First-principles data

compound	symmetry	case	functional	remark	result
TiCu2Al	P4mm	Hf_Ti center (site 2 of 3), 1 in 12	r2SCAN+SOC	-	DOS near EF (about ±0.4 eV) 0.426 states/eV per atom
CoPtNi3Al3	Pm	neutral Al_Ni center (site 2 of 3), 24-atom cell	r2SCAN	-	DOS near EF (about ±0.4 eV) 0.499 states/eV per atom
BaZnIn4	P21/m	-	PBEsol	-	DOS near EF (about ±0.4 eV) 0.401 states/eV per atom
Zr6NbMoC8	C2/m	neutral V_Zr center (site 2 of 3), 48-atom cell	r2SCAN	-	DOS near EF (about ±0.4 eV) 0.289 states/eV per atom
Mg7Sc	Fm-3m	Hf_Sc center, 1 in 8	HSE06	-	DOS near EF (about ±0.4 eV) 0.602 states/eV per atom
MgY2N	P6_3/mmc	neutral Y_Mg center, 32-atom cell	HSE06	-	DOS near EF (about ±0.4 eV) 0.722 states/eV per atom
Sn6Sb2TeSe3	P-1	P_Se center (site 2 of 2), 1 in 9	HSE06	doubtful: the cells may differ in a second way, such as a distortion that only some of them made, so their differences needn't come from the stated change	DOS near EF (about ±0.4 eV) 0.313 states/eV per atom
In8N7As	Pm	neutral V_N center (site 2 of 7), 32-atom cell	r2SCAN	-	DOS near EF (about ±0.4 eV) 0.123 states/eV per atom
Ti4GaGe7	C2	-	GAM	-	DOS near EF (about ±0.4 eV) 0.289 states/eV per atom
TiMo2TaS8	P-6m2	neutral Ta_Mo center, 36-atom cell	BEEF-vdW	-	DOS near EF (about ±0.4 eV) 0.419 states/eV per atom
BaCuSi	P4/nmm	neutral H_i center, 24-atom cell	r2SCAN	-	DOS near EF (about ±0.4 eV) 0.500 states/eV per atom
Sr3Ti2RuO9	Cmmm	Nb_Ti center, 1 in 4	MS1	-	DOS near EF (about ±0.4 eV) 0.112 states/eV per atom; net spin magnetization integrated over the cell 3 μ_B; maximum local spin moment 1.133 μ_B